DFT results

With r²SCAN, we obtain for CaAg2Al3 (P6/mmm) a unscreened plasma energy of free electrons of 5.46 eV, a lowest plasmon of 12.15 eV, a plasmonic quality −ε1/ε2 at 633 nm of 0.48, a sunlight absorbed by an opaque piece of 37 %, a daylight through a 10 nm film of 24 % and a width of hyperbolic range of 0.00 eV.
With r²SCAN, we obtain for GaRuHf (P-62m, No. 189) a unscreened plasma energy of free electrons of 3.42 eV, a least unscreened plasma energy over polarisations of 3.26 eV, a lowest plasmon of 18.78 eV, a sunlight absorbed by an opaque piece of 47 %, a daylight through a 10 nm film of 28 % and a width of hyperbolic range of 0.00 eV.